Within r2SCAN, CaMn$_4$Al$_8$ (#139) is found to have a largest atomic magnetic moment of 3.09 Bohr magnetons, a magnetisation μ$_{0M}$ of 0.00 T, a magnitude of the spin polarization at the Fermi level of 0.00 % and a magnetic energy difference ΔE = E$_{other}$ − E$_{FM}$ (lowest-energy other order) of -18 meV per magnetic atom. A (3-2-12)-oriented surface of Zr$_6$AlO (#148) was studied in r2SCAN, where its surface energy σ equals 1.60 J/m2.